DFT results

| formula | system | functional | remark | result |
|---|---|---|---|---|
| pristine Au(111) | band of the rock of CH3 bonded to N (the 3rd highest in wavenumber of 4 such; one mode per cell) at the reacting site after the step SiMe3(NMe2) → SiMe3* + NMe2*, 1.2 nm² supercell | DFT (PBEsol) | such values missed their lab check in r2SCAN+rVV10; the real surface's full reconstruction is left out; the product may have lower forms | harmonic frequency 1039 1/cm |
| hydroxylated (-111) surface of monoclinic HfO2 (2.3 terminal OH/nm², 2.3 bridging OH/nm², 2.3 H2O/nm²) | surface O atom (bonded to 2 H and Hf; donating an H bond to F; 0.2 Å below the adsorbate-free surface's top heavy atom) beside reacted hexafluorobutadiene (split into F (on Hf) and C4F5 (on O)), θ = 0.76 nm⁻² | PBEsol ΔSCF on r2SCAN+rVV10 geometries | its lab check passed, but had no case like this; other products may be lower | binding energy Eb of the oxygen 1s level with respect to the vacuum level of the surface without adsorbates (calibrated to one measured line) 538.75 eV; XPS chemical shift of O 1s from the substrate component 3.86 eV |
| Pca21 Hf0.5Zr0.5O2 with Se replacing 1.56% of the anions | zero pressure, one Hf16Zr16O63Se SQS | DFT (PBEsol) | not checked against measurements | unit-cell edge length a 5.255 Å; b lattice parameter 5.064 Å; cell length c 5.082 Å |
| clean (100) surface of germanium with p(2×2) ordering of buckled dimers | Cl atom (in Cl2Ge; bonded to Ge, and to Ge of the surface; one of 2 alike) of reacted GeCl4 (split into Cl2Ge (on Ge) and 2 × Cl (on Ge)), θ = 0.78 nm⁻² | PBEsol ΔSCF on r2SCAN+rVV10 geometries | not checked against measurements; other products may be lower | chemical shift ΔEb of the chlorine 2p3/2 binding energy relative to chlorine bonded to germanium in GeCl4 vapour -2.76 eV |
| elementary step HCOOH* → HCO* + OH* over Mo(110) in the presence of 10.7 preadsorbed CO species per nm² | 1.12 nm² surface supercell | optB88-vdW//rev-vdW-DF2 | the same calculation in rev-vdW-DF2 missed its lab check on clean surfaces' barriers; the barrier may be too high, as the path starts above the reactants' lowest state | intrinsic activation energy of the surface step, from the adsorbed reactant 0.81 eV; activation energy of the reverse reaction from the separately adsorbed products 1.62 eV; ΔΔE_TS (covered − clean, each vs. gas phase) 1.64 eV |
| the reaction Si2H6* → SiH3SiH2* + H* on Si-terminated tetragonal MoSi2(112) precovered with 3.6 (Cp) per nm² | 1.65 nm² cell | rev-vdW-DF2 | not checked against measurements; the search may have missed a lower arrangement of the layer | reaction energy for separately adsorbed reactants and products 0.10 eV |
| a-Ta2O5 (4.7 OH/nm²) | N atom (bonded to 2 H and C, and to Ta of the surface) of intact adsorbed aniline, θ = 0.79 nm⁻² | r2SCAN ΔSCF on r2SCAN+rVV10 geometries | its lab check passed, but had no case like this; one small patch, and a learned potential made the glass; the surface is metastable, as it has a lower form | binding energy Eb of the nitrogen 1s level with respect to the vacuum level of the surface without adsorbates (calibrated to one measured line) 404.84 eV |
| adsorbate-free In0.5Ga0.5As(110) | reaction AsH3(g) → AsH2* + H* (dissociative adsorption; AsH2 goes to the Ga atom and H to the As atom) at two bonded surface atoms (bare Ga and bare As), surface cell area 1.46 nm² | RPBE//r2SCAN+rVV10 | not checked against measurements; one random arrangement of the alloy | E_ads before reaction (negative = bound) -0.06 eV; energy of reaction, from isolated reactants to product 0.35 eV; E_rxn at the most stable site found (product vs. separated reactants) -0.11 eV |